Simulation summary

Compound & Symmetry & Case & Functional & Remark & Result \\
\hline
tetragonal BaPt₄B₄(001) surface & I4/m & 3.5 Å slab & r²SCAN+SOC & doubtful: it includes the strain energy of another functional's geometry & E_surf 1.09 J/m² \\
monoclinic Hf₂VSnS₈ & P2/m & point defect Va_Hf⁰, 36-atom supercell & r²SCANh & - & theoretical largest gap near EF 0.622 eV; total spin moment per cell 1 μB; maximum local spin moment 0.293 μB \\